{"formula": "MoOBr4* on Mo(321)", "xc": "detailed balance with unit sticking on RPBE//rev-vdW-DF2", "remark": "the same calculation in rev-vdW-DF2 missed its lab check on binding energies; some starts fell apart, so it may be short-lived", "log10 of the rate constant for desorption in s⁻¹ at 200 °C": -29.2, "log10 of the rate constant for desorption in s⁻¹ at 300 °C": -21.1, "log10 of the rate constant for desorption in s⁻¹ at 400 °C": -15.4}
{"formula": "SiF4* on Ru(0001)", "xc": "detailed balance with unit sticking on rev-vdW-DF2", "remark": "this method missed its lab check on binding energies", "log10 of the rate constant for desorption in s⁻¹ at 200 °C": 13.0, "log10 of the rate constant for desorption in s⁻¹ at 300 °C": 13.2, "log10 of the rate constant for desorption in s⁻¹ at 400 °C": 13.3}